When the reaction O-SiH3* + H2O → O-SiH2(OH)* + H2 (co-reactant's ligand exchange; following O-H* + SiH3(NiPr2) → O-SiH3* + HNiPr2; the grafted Si is bonded to one O of the surface) on amorphous InGaZnO4 with 6.9 OH per nm² (1.16 nm² cell) is calculated with rev-vdW-DF2//r2SCAN+rVV10 (remark: r2SCAN+rVV10 missed its lab check on barriers; a higher saddle may lie on the way; one patch of a glass that a learned potential made; the barrier may be largely the molecule's release from another site), the energy barrier measured from the adsorbed state is 1.35 eV, the transition-state energy relative to the separated reactants is 0.44 eV and the reverse barrier from the adsorbed products is 1.56 eV.

When the reaction O-Hf(OMe)3* + H2O + H2O → O-Hf(OH)(OMe)2* + MeOH + H2O (co-reactant's ligand exchange; following O-H* + Hf(OMe)4 → O-Hf(OMe)3* + MeOH; the grafted Hf is bonded to one O and one OH of the surface) on silanol-terminated SiO2(101) in the α-cristobalite structure, αOH = 4.9 OH/nm² (single silanols only) (surface supercell of 1.63 nm²) is calculated with r2SCAN+rVV10 (remark: this method missed its lab check on barriers; a lower path may exist), the energy barrier measured from the adsorbed state is 0.56 eV, the transition-state energy relative to the separated reactants is -1.35 eV, the reverse barrier from the adsorbed products is 0.19 eV and the overall barrier height, largest energy difference between any state and a later, higher one, counting desorption is 1.94 eV.

When the reaction N-H* + Ru(EtCp)(NC4H4) → N-Ru(NC4H4)* + EtCpH (Ru(EtCp)(NC4H4) = (ethylcyclopentadienyl)(pyrrolyl)ruthenium) on AlN(0001) with 3/4 ML NH2 and 1/4 ML NH3 on the top-layer Al atoms (supercell area of 1.00 nm²) is calculated with rev-vdW-DF2//r2SCAN+rVV10 (remark: r2SCAN+rVV10 missed its lab check on barriers; a higher saddle may lie on the way; a lower path may exist; crowded by its periodic images; the polar slab has an unscreened field), the reaction barrier from the adsorbed state is 2.56 eV and the transition-state energy relative to the separated reactants is 1.85 eV.

We ran HSE06-D3(BJ)//r2SCAN+rVV10 on the reaction NH2* + H* → NH3(g) (recombinative desorption) at two neighbouring top atoms (Ga-NH2 and Ga-H) on otherwise H-covered GaN(0001), with one In atom in the nearest like top site that isn't bonded to the site (H on three top atoms in four, 1.05 nm² cell) (remark: r2SCAN+rVV10 missed its lab check on barriers) and found that its activation energy barrier (Ea) is 1.41 eV, its reverse barrier from the adsorbed products is 0.50 eV and its overall barrier height, largest energy difference between any state and a later, higher one, counting desorption is 2.65 eV.